Computed values

When ErSCl (Pmmn) is calculated with r²SCAN+rVV10, the highest phonon frequency ω_max is 358 cm-1, the maximum ωLO(Γ) is 358 cm-1, the phonon band centre is 175 cm-1, the Debye temperature from the mean phonon frequency is 335 K, the maximum phonon gap is 27 cm-1 and the zero-point energy is 32.5 meV/atom.
We ran r2SCAN on PbGa2O4 (Ama2) and found that its highest phonon frequency ω_max is 806 cm-1, its maximum ωLO(Γ) is 794 cm-1, its phonon band centre is 333 cm-1, its Debye temperature from the mean phonon frequency is 639 K, its maximum phonon gap is 56 cm-1 and its zero-point energy is 62.0 meV/atom.